DFT results

2H-copper gallium oxide, +1.6% biaxial strain in (0001), no Poisson relaxation by MACE-MPA-0+D3(BJ) (machine-learned potential) → energy relative to the unstrained cell 4.845 meV/atom, mean in-plane stress, positive in tension 4.150 GPa
3C-silicon carbide [F-43m], [001] axis strained uniaxially by -1% by Tersoff (force field) → energy relative to the unstrained cell 1.220 meV/atom, uniaxial stress, positive in tension -3.866 GPa
Mo1 Si4 W1 [P2], -1.6% biaxial strain parallel to (010) by PBEsol → energy relative to the unstrained cell 11.95 meV/atom, mean in-plane stress, positive in tension -9.163 GPa
Sc4TiN4P [Cm], -3% biaxial strain in the (100) plane by MACE-MPA-0 (machine-learned potential) → energy relative to the unstrained cell 24.26 meV/atom, mean in-plane stress, positive in tension -11.21 GPa